Computed values

rhombohedral Pb3MgS4 in R-3m, No. 166 by r2SCAN+rVV10 => bulk modulus 65 GPa
rhombohedral Zr9In4C6 in R-3m, No. 166 by r²SCAN => computed band gap 0.00 eV
trigonal Ca10AgO2(PO4)6 in P-3, No. 147 by r²SCAN => formation energy per atom -3.00 eV per atom
rhombohedral TiTa2N4 in R-3m, No. 166 by r2SCAN, for its lowest face => E_surf 0.97 J m⁻², work function 6.60 eV
trigonal KLa7Pt2Rh2Te6 in P-3m1, No. 164 by r2SCAN+rVV10 => bulk modulus 59 GPa
monoclinic LiAgF4 in P2_1/c, No. 14 by HSE => computed direct gap E_g^dir 3.38 eV, computed band-gap energy (incl. SOC) 3.17 eV
LaUS2 in R-3m by r²SCAN (remark: with spin-orbit coupling) => E_hull (compound itself excluded from the hull) 44 meV/atom
tetragonal Ni5ZnIn2N2 in I4/mmm, No. 139 by revTPSS => mean atomic volume 11.7 Å³/atom
monoclinic Mg7Ge9O24 in P2, No. 3 by r²SCAN => mean atomic volume 11.2 Å³/atom
PbSn4O10 in P42/mnm by G₀W₀@r2SCAN => computed G0W0 band gap 2.42 eV
trigonal TlHf2BTe2 in P-3m1, No. 164, (0001) slab by r2SCAN+rVV10 => work function 2.87 eV
K4MgWN4 in I222 by r²SCAN => formation energy per atom -0.54 eV per atom